Calculated properties

Crystal, Functional, "dTS(Al-Br), breaking bond [Å]", Magnitude of the TS imaginary frequency with the slab atoms held fixed [1/cm], Total net Bader charge of the adsorbed species in the TS geometry [e], ZPVE correction to the forward barrier height [eV]
the reaction AlBrI2* → AlI2* + Br* on Al-terminated γ-TiAl(110), rev-vdW-DF2, 3.08, 43, -1.40, -0.01
the reaction AlBrCl* → AlCl* + Br* on Al-terminated Al3Ta(110), rev-vdW-DF2, 5.00, 16, -0.72, -0.01